Relaxed structures from a DFT study of Se on As's site at the Ga core of the 90° Shockley partial in GaAs (F-43m)

They can include metastable forms and reference structures, such as a clean host or a free molecule. Learned potentials proposed many of the starting structures, and made any amorphous part.

The defect in the dipole's cell (As287Ga288Se, charge +1), relaxed in r2SCAN:
576
Lattice="19.6274 -19.6999 0.0151 21.968 19.6999 -0.0305 0 0 16.0337" pbc="T T T"
As 20.431 -16.825 0.01
Ga 22.721 -15.996 0.01
As 15.68 -13.531 0.01
As 22.622 -13.539 0.007
Ga 18.002 -12.709 0.011
As 10.981 -10.252 0.021
As 17.969 -10.249 0.008
Ga 20.289 -9.435 0.006
As 20.325 -6.976 0.006
As 27.2 -6.99 -0.001
Ga 22.641 -6.153 0.002
Ga 29.503 -6.202 0.018
Ga 8.595 -6.12 0.017
Ga 15.703 -6.145 0
As 8.5 -3.663 0.017
As 22.765 -3.693 0.001
As 29.561 -3.745 0.012
Ga 3.808 -2.867 0.014
Ga 18.195 -2.876 0
Ga 25.084 -2.863 -0.007
As 18.544 -0.43 -0.001
Ga 1.102 0.416 0.021
As 35.445 2.827 0.003
As 21.145 2.87 -0.004
Ga 23.478 3.711 -0.007
Ga 37.757 3.712 -0.012
Ga 16.727 3.786 0.002
As 30.603 6.106 0.031
As 16.705 6.206 0.005
As 23.585 6.164 -0.003
Ga 19.017 6.995 -0.002
Ga 25.916 6.978 0.002
Ga 32.94 6.959 -0.001
As 12.133 9.413 -0.013
As 19.022 9.439 0.002
As 25.948 9.438 -0.002
Ga 14.429 10.207 0.026
Ga 21.323 10.266 -0.006
Ga 28.274 10.261 0.01
As 21.279 12.719 -0.01
As 28.246 12.725 -0.006
Ga 16.687 13.465 -0.009
Ga 23.583 13.543 -0.013
As 23.471 15.998 -0.022
Ga 18.848 16.799 -0.021
As 3.444 -0.416 0.078
Ga 7.902 0.395 0.059
Ga 30.588 3.621 0.085
As 14.403 12.644 0.068
Ga 31.871 -3.016 0.216
Ga 13.844 0.54 0.267
As 32.428 -0.627 0.724
Ga 11.604 0.615 1.317
As 34.722 -0.617 1.741
Ga 12.178 -6.058 1.943
As 12.239 -3.574 1.851
As 28.791 -0.476 1.948
Ga 24.331 0.427 1.932
As 10.959 2.936 1.886
Ga 8.694 7.015 1.949
As 16.982 -16.816 2.011
Ga 19.287 -15.984 2.015
As 19.17 -13.532 2.012
As 26.041 -13.506 1.989
Ga 14.473 -12.744 2.016
Ga 21.475 -12.714 2.01
As 14.467 -10.262 2.009
As 21.439 -10.26 2.007
As 28.303 -10.256 1.989
Ga 30.611 -9.508 2.002
Ga 9.818 -9.39 2.03
Ga 16.802 -9.434 2.014
Ga 23.739 -9.433 2.007
As 30.604 -7.082 2.008
As 16.841 -6.965 2.019
As 23.768 -6.981 2.005
As 9.828 -6.898 2.016
Ga 19.178 -6.155 2.012
Ga 26.072 -6.175 2.001
As 5.022 -3.67 2.026
As 19.308 -3.693 2.017
As 26.166 -3.718 1.998
Ga 35.104 -3.036 2.008
Ga 21.645 -2.86 2.001
Ga 28.469 -2.933 2.013
Ga 14.682 -2.822 1.977
As 21.976 -0.411 1.985
Ga 17.511 0.399 2.026
Ga 39.27 0.432 1.971
As 4.237 2.871 1.999
As 17.715 2.861 2.015
As 24.638 2.874 1.987
Ga 34.156 3.575 2.008
Ga 20.028 3.704 2
Ga 27.012 3.672 1.997
Ga 6.488 3.755 1.961
As 27.09 6.14 2
As 34.102 6.075 1.995
As 13.278 6.247 1.992
As 20.131 6.157 2.004
Ga 29.438 6.945 2.041
Ga 15.584 6.995 2.024
Ga 22.442 6.991 2.002
As 15.581 9.425 2.026
As 22.473 9.447 2.001
As 29.463 9.432 2.014
Ga 17.874 10.244 2.009
Ga 24.789 10.273 2.001
As 17.831 12.689 2.007
As 24.761 12.733 1.995
Ga 20.117 13.525 1.996
Ga 27.079 13.569 2.001
As 20.003 15.977 1.983
Ga 22.283 16.816 1.98
As 21.955 19.273 1.985
Ga 32.889 -6.303 2.115
Ga 7.342 -2.795 2.063
As 15.218 -0.403 2.059
Ga 4.642 0.422 2.065
As 31.709 2.772 2.138
Ga 13.172 3.842 2.06
As 32.853 -3.873 2.24
As 7.027 -0.341 2.202
Ga 31.034 0.398 2.454
As 11.756 -0.366 3.63
Ga 11.184 -2.761 3.909
As 38.073 -0.43 3.914
Ga 27.647 0.406 3.903
Ga 35.691 0.416 3.88
Ga 9.85 3.807 3.94
As 9.845 6.235 3.94
As 20.439 -16.824 4.018
Ga 22.73 -15.994 4.021
As 15.677 -13.542 4.015
As 22.617 -13.544 4.014
Ga 18 -12.718 4.015
Ga 24.906 -12.721 4.009
As 10.982 -10.261 4.026
As 17.971 -10.259 4.013
As 24.863 -10.276 4.008
Ga 27.156 -9.477 3.999
Ga 13.305 -9.389 4.005
Ga 20.29 -9.441 4.011
As 20.328 -6.983 4.011
As 27.157 -7.045 4.006
As 13.324 -6.899 3.983
Ga 29.465 -6.335 4.012
Ga 22.64 -6.155 4.007
Ga 15.68 -6.111 4.019
Ga 8.673 -6.004 4.027
As 29.459 -3.92 4.001
As 36.235 -3.768 4.031
As 22.761 -3.699 4.003
As 15.777 -3.642 4.03
As 8.696 -3.495 4.03
Ga 3.783 -2.878 4.019
Ga 18.161 -2.852 4.017
Ga 25.075 -2.876 3.998
As 3.441 -0.423 4.018
As 25.348 -0.422 3.973
Ga 1.123 0.421 3.995
Ga 14.053 0.375 4.048
Ga 20.876 0.421 4.021
As 28.149 2.829 4.025
As 14.305 2.853 3.968
As 21.153 2.872 4.002
As 35.416 2.858 3.996
As 7.573 2.994 3.988
Ga 16.591 3.697 4.013
Ga 23.488 3.706 3.994
Ga 37.755 3.7 3.978
As 16.688 6.145 4.018
As 23.598 6.166 4
Ga 32.942 6.945 4.008
Ga 12.133 7.016 4.008
Ga 18.99 6.968 4.009
Ga 25.929 6.99 4.001
As 12.13 9.441 4.007
As 19.013 9.417 4.008
As 25.971 9.459 4.001
Ga 14.438 10.197 4.041
Ga 21.312 10.254 4.006
Ga 28.302 10.302 4.01
As 21.272 12.708 4
As 28.306 12.786 3.999
Ga 16.688 13.482 4.019
Ga 23.573 13.533 3.996
As 23.454 15.987 3.987
Ga 18.85 16.819 3.98
As 18.525 -0.406 4.075
Ga 30.571 3.613 4.133
As 30.597 6.099 4.073
As 14.421 12.624 4.079
Ga 31.668 -3.044 4.243
Ga 8.064 0.603 4.288
As 31.153 -0.64 4.772
Ga 10.303 0.595 5.325
As 28.85 -0.624 5.762
As 34.776 -0.48 5.927
Ga 39.248 0.42 5.928
As 10.942 2.917 5.908
As 16.96 -16.824 6.016
Ga 19.273 -15.996 6.021
As 19.16 -13.54 6.022
As 26.043 -13.505 6.024
Ga 14.509 -12.701 6.019
Ga 21.468 -12.723 6.021
As 21.43 -10.267 6.019
As 28.307 -10.261 6.001
As 14.485 -10.234 6.006
Ga 30.608 -9.487 6.029
Ga 9.818 -9.393 6.03
Ga 16.816 -9.423 6.015
Ga 23.731 -9.444 6.011
As 30.603 -7.057 6.037
As 16.854 -6.962 6.009
As 23.754 -6.994 6.014
As 9.827 -6.902 6.028
Ga 19.187 -6.152 6.013
Ga 26.058 -6.204 6.012
Ga 12.173 -6.054 6.006
As 26.126 -3.757 6.012
As 4.998 -3.7 6.014
As 19.316 -3.696 6.009
As 12.226 -3.565 6.003
Ga 28.425 -3.028 5.986
Ga 21.652 -2.864 6.009
Ga 35.077 -2.944 6.018
Ga 7.304 -2.813 6.015
As 21.988 -0.416 6.017
Ga 24.307 0.439 5.997
As 4.234 2.876 6.013
As 17.701 2.863 6.015
As 24.619 2.884 6.007
Ga 13.227 3.716 5.975
Ga 20.018 3.691 6.005
Ga 26.977 3.7 6.001
Ga 34.235 3.692 6.038
Ga 6.497 3.755 6.019
As 20.127 6.149 6.01
As 13.26 6.162 5.991
As 27.078 6.161 6.013
As 34.155 6.154 6.011
Ga 8.705 7.002 5.965
Ga 15.555 6.965 6.023
Ga 22.439 6.979 6.005
Ga 29.422 6.974 6.049
As 15.575 9.403 6.039
As 22.471 9.436 6.007
As 29.457 9.451 6.022
Ga 17.87 10.224 6.013
Ga 24.786 10.259 6.005
As 17.839 12.668 6.01
As 24.751 12.717 5.999
Ga 20.117 13.531 6.002
Ga 27.067 13.546 5.997
As 20.004 15.988 5.989
Ga 22.287 16.826 5.99
As 21.973 19.285 5.965
Ga 32.897 -6.291 6.093
Ga 14.637 -2.787 6.058
As 6.747 -0.403 6.094
Ga 4.466 0.414 6.055
Ga 17.326 0.418 6.071
As 32.866 -3.858 6.173
As 14.933 -0.335 6.199
As 31.908 2.825 6.152
Ga 32.55 0.443 6.46
As 10.196 -0.391 7.633
Ga 10.812 -2.779 7.911
As 25.506 -0.42 7.939
Ga 27.899 0.419 7.897
Ga 35.929 0.391 7.882
Ga 9.87 3.77 7.927
As 20.432 -16.825 8.027
Ga 22.724 -15.996 8.027
As 15.68 -13.53 8.027
As 22.623 -13.539 8.024
Ga 18.001 -12.708 8.028
Ga 24.904 -12.68 8.017
As 10.981 -10.251 8.038
As 17.968 -10.247 8.025
As 24.878 -10.237 8.016
Ga 13.314 -9.416 8.014
Ga 20.288 -9.433 8.023
Ga 27.181 -9.439 8.006
As 20.323 -6.974 8.023
As 27.201 -6.992 8.016
As 13.354 -6.942 7.989
Ga 22.64 -6.152 8.019
Ga 29.504 -6.204 8.035
Ga 8.595 -6.118 8.034
Ga 15.702 -6.141 8.017
As 36.226 -3.794 8.005
As 8.502 -3.661 8.033
As 15.831 -3.684 8.013
As 22.763 -3.691 8.018
As 29.562 -3.747 8.029
Ga 3.809 -2.866 8.031
Ga 18.19 -2.869 8.017
Ga 25.083 -2.862 8.01
As 18.535 -0.424 8.017
As 38.224 -0.436 7.965
Ga 1.103 0.416 8.038
Ga 20.856 0.423 8
As 35.445 2.827 8.02
As 7.63 2.877 7.999
As 21.144 2.871 8.013
As 28.184 2.858 7.983
As 14.364 2.996 8.004
Ga 23.475 3.71 8.01
Ga 37.758 3.712 8.005
Ga 16.644 3.755 8.016
As 30.602 6.106 8.047
As 9.84 6.203 7.961
As 16.715 6.188 8.022
As 23.585 6.164 8.014
Ga 12.135 6.98 7.991
Ga 19.008 6.996 8.015
Ga 25.915 6.978 8.019
Ga 32.94 6.96 8.016
As 12.133 9.409 8.003
As 19.025 9.44 8.019
As 25.948 9.438 8.015
Ga 14.428 10.207 8.042
Ga 21.323 10.268 8.011
Ga 28.274 10.262 8.027
As 21.281 12.721 8.007
As 28.246 12.726 8.011
Ga 16.687 13.465 8.007
Ga 23.584 13.545 8.004
As 23.472 15.999 7.995
Ga 18.848 16.8 7.996
As 3.445 -0.415 8.094
Ga 7.906 0.396 8.073
Ga 30.586 3.621 8.102
As 14.403 12.645 8.085
Ga 31.871 -3.017 8.232
Ga 13.887 0.614 8.285
As 32.429 -0.627 8.741
Ga 11.642 0.604 9.313
As 34.722 -0.617 9.758
As 12.239 -3.57 9.866
Ga 24.328 0.428 9.949
As 10.971 2.925 9.911
As 16.982 -16.815 10.028
Ga 19.287 -15.984 10.032
As 19.17 -13.532 10.029
As 26.045 -13.508 10.005
Ga 14.473 -12.743 10.033
Ga 21.475 -12.714 10.026
As 14.466 -10.26 10.026
As 21.439 -10.259 10.023
As 28.305 -10.261 10.006
Ga 30.613 -9.511 10.016
Ga 9.818 -9.389 10.046
Ga 16.801 -9.431 10.032
Ga 23.74 -9.433 10.023
As 30.605 -7.084 10.025
As 16.839 -6.961 10.037
As 23.768 -6.981 10.021
As 9.828 -6.897 10.033
Ga 19.176 -6.152 10.029
Ga 26.072 -6.175 10.017
Ga 12.177 -6.053 9.959
As 5.023 -3.67 10.043
As 19.305 -3.69 10.034
As 26.166 -3.718 10.014
Ga 35.104 -3.036 10.024
Ga 21.643 -2.858 10.019
Ga 28.469 -2.934 10.029
Ga 14.68 -2.814 9.995
As 28.791 -0.476 9.964
As 21.972 -0.409 10.001
Ga 17.502 0.41 10.047
Ga 39.271 0.432 9.988
As 4.239 2.871 10.017
As 17.721 2.868 10.018
As 24.635 2.874 10.005
Ga 34.156 3.576 10.025
Ga 20.024 3.703 10.019
Ga 27.009 3.672 10.015
Ga 6.492 3.752 9.976
Ga 13.208 3.822 9.974
As 27.089 6.14 10.017
As 34.102 6.076 10.011
As 13.273 6.238 10.015
As 20.132 6.156 10.018
Ga 8.7 7.009 9.96
Ga 15.575 6.991 10.021
Ga 22.44 6.991 10.019
As 15.582 9.423 10.041
As 22.474 9.447 10.017
As 29.463 9.432 10.031
Ga 17.872 10.244 10.023
Ga 24.789 10.274 10.018
As 17.831 12.689 10.023
As 24.761 12.733 10.012
Ga 20.117 13.525 10.012
Ga 27.079 13.57 10.018
As 20.004 15.978 10
Ga 22.283 16.817 9.997
As 21.956 19.273 10.002
Ga 32.889 -6.303 10.132
Ga 7.343 -2.794 10.079
As 15.213 -0.402 10.074
Ga 4.645 0.423 10.082
Ga 29.438 6.946 10.058
As 7.03 -0.341 10.217
As 31.708 2.773 10.154
As 32.853 -3.873 10.256
Ga 31.034 0.398 10.47
As 11.751 -0.368 11.643
Ga 11.186 -2.76 11.927
As 38.073 -0.43 11.93
Ga 27.647 0.406 11.919
Ga 35.691 0.416 11.896
Ga 9.858 3.798 11.936
As 20.44 -16.824 12.035
Ga 22.731 -15.995 12.037
As 15.677 -13.542 12.031
As 22.617 -13.545 12.031
Ga 18 -12.718 12.031
Ga 24.906 -12.722 12.023
As 10.982 -10.261 12.043
As 17.971 -10.259 12.029
As 24.864 -10.276 12.024
Ga 27.157 -9.478 12.012
Ga 13.305 -9.388 12.022
Ga 20.29 -9.441 12.027
As 20.328 -6.983 12.026
As 27.157 -7.045 12.021
As 13.323 -6.898 11.999
Ga 29.465 -6.336 12.027
Ga 22.64 -6.155 12.023
Ga 15.678 -6.108 12.04
Ga 8.672 -6.004 12.043
As 29.459 -3.921 12.017
As 36.235 -3.768 12.048
As 22.761 -3.699 12.019
As 8.697 -3.496 12.047
Ga 3.783 -2.878 12.035
Ga 18.16 -2.851 12.036
Ga 25.075 -2.876 12.014
As 3.442 -0.423 12.035
As 25.348 -0.422 11.989
Ga 1.125 0.421 12.012
Ga 20.876 0.421 12.04
As 28.15 2.829 12.041
As 14.302 2.856 11.958
As 21.152 2.873 12.022
As 35.416 2.858 12.012
As 7.576 2.996 12.008
Ga 16.589 3.697 12.007
Ga 23.487 3.706 12.014
Ga 37.755 3.7 11.994
As 16.687 6.145 12.021
As 9.845 6.228 11.959
As 23.597 6.166 12.017
Ga 32.942 6.946 12.025
Ga 12.13 7.019 12.009
Ga 18.989 6.968 12.019
Ga 25.929 6.99 12.019
As 12.129 9.443 12.027
As 19.013 9.417 12.022
As 25.971 9.459 12.017
Ga 21.312 10.254 12.021
Ga 28.302 10.302 12.027
As 21.272 12.708 12.016
As 28.306 12.786 12.016
Ga 16.687 13.482 12.035
Ga 23.573 13.533 12.013
As 23.454 15.987 12.003
Ga 18.85 16.819 11.997
As 15.775 -3.637 12.051
As 18.526 -0.406 12.091
Ga 14.046 0.38 12.056
Ga 30.571 3.613 12.149
As 30.597 6.099 12.09
Ga 14.438 10.197 12.051
As 14.421 12.623 12.095
Ga 31.668 -3.044 12.26
Ga 8.059 0.606 12.305
As 31.153 -0.64 12.788
Ga 10.3 0.579 13.337
As 28.851 -0.624 13.778
As 34.776 -0.481 13.944
Ga 39.248 0.42 13.945
As 10.929 2.907 13.934
Ga 13.177 3.758 13.885
As 16.959 -16.824 14.033
Ga 19.272 -15.996 14.037
As 19.16 -13.541 14.038
As 26.04 -13.504 14.041
Ga 14.509 -12.702 14.035
Ga 21.468 -12.723 14.036
As 21.43 -10.268 14.035
As 28.306 -10.258 14.017
As 14.485 -10.234 14.022
Ga 30.606 -9.484 14.045
Ga 9.819 -9.394 14.047
Ga 16.816 -9.425 14.032
Ga 23.731 -9.444 14.026
As 16.855 -6.964 14.026
As 23.754 -6.994 14.029
As 9.827 -6.902 14.045
Ga 19.188 -6.155 14.03
Ga 26.058 -6.204 14.027
Ga 12.174 -6.057 14.024
As 26.127 -3.758 14.027
As 4.997 -3.701 14.031
As 19.319 -3.698 14.024
As 12.224 -3.566 14.022
Ga 28.425 -3.028 14.002
Ga 21.655 -2.866 14.026
Ga 35.077 -2.944 14.035
Ga 7.303 -2.815 14.03
As 21.992 -0.418 14.033
Ga 24.31 0.439 14.014
As 4.233 2.876 14.03
As 17.691 2.859 14.019
As 24.622 2.883 14.025
Ga 20.02 3.694 14.025
Ga 26.979 3.7 14.018
Ga 6.495 3.757 14.035
As 13.262 6.182 14.012
As 20.125 6.15 14.024
As 27.079 6.161 14.03
As 34.155 6.154 14.028
Ga 8.7 7.006 13.974
Ga 15.565 6.97 14.02
Ga 22.44 6.98 14.021
As 22.47 9.436 14.023
As 29.458 9.451 14.039
Ga 17.872 10.224 14.026
Ga 24.786 10.258 14.021
As 17.839 12.668 14.027
As 24.751 12.716 14.016
Ga 20.117 13.53 14.018
Ga 27.067 13.546 14.014
As 20.004 15.987 14.006
Ga 22.287 16.826 14.006
As 21.973 19.285 13.981
As 30.602 -7.055 14.055
Ga 32.897 -6.291 14.109
Ga 14.634 -2.788 14.081
As 6.747 -0.404 14.112
Ga 4.466 0.413 14.073
Ga 17.337 0.41 14.091
Ga 34.235 3.691 14.055
Ga 29.423 6.974 14.066
As 15.575 9.406 14.054
As 32.866 -3.858 14.19
As 14.937 -0.324 14.21
As 31.908 2.825 14.169
Ga 32.55 0.443 14.477
As 10.194 -0.395 15.654
Ga 10.811 -2.787 15.932
Ga 27.901 0.418 15.914
Ga 35.929 0.391 15.899
Ga 9.857 3.788 15.937
Ga 24.902 -12.678 16.033
As 24.876 -10.236 16.033
Ga 13.315 -9.418 16.031
Ga 27.178 -9.437 16.022
As 13.354 -6.945 16.006
As 36.226 -3.795 16.021
As 15.833 -3.687 16.029
As 25.509 -0.422 15.955
As 38.224 -0.437 15.982
Ga 20.865 0.42 16.017
As 7.627 2.877 16.016
As 28.186 2.857 15.999
Se 14.36 3.03 16.018
As 9.831 6.214 15.978
Ga 12.123 6.986 16.01
